{"formula": "bare Ru(0001)", "case": "surface Ru atom (bonded to H and 9 Ru, and to C of the adsorbate; 0.1 Å above the adsorbate-free surface's top heavy atom; one of 2 alike) beside the adsorbed product of the step Me* → CH2* + H* (earlier: Me is adsorbed alone), coverage 0.99 per nm²", "xc": "r²SCAN ΔSCF on r²SCAN+rVV10 geometries", "remark": "the product may have lower forms", "core-level Ru 3d5/2 binding energy (from the Fermi level, calibrated to one measured line) [eV]": 279.80, "core-level Ru 3d5/2 binding-energy shift (relative to the substrate's own line) [eV]": -0.20, "initial-state part of the Ru 3d5/2 shift (relative to the substrate's own line) [eV]": -0.16, "final-state (screening) part of the Ru 3d5/2 shift (relative to the substrate's own line) [eV]": -0.04}
{"formula": "bare RuAl(110) surface", "case": "surface Ru atom (bonded to 6 Al and 4 Ru, and to 2 C of the adsorbate; 0.2 Å above the adsorbate-free surface's top heavy atom; one of 2 alike) beside intact adsorbed pyridine, coverage 1.00 per nm²", "xc": "PBEsol ΔSCF on r²SCAN+rVV10 geometries", "remark": "its lab check passed, but had no case like this; its calibration, in a metal, may not carry over", "core-level Ru 3d5/2 binding energy (from the Fermi level, calibrated to one measured line) [eV]": 278.93}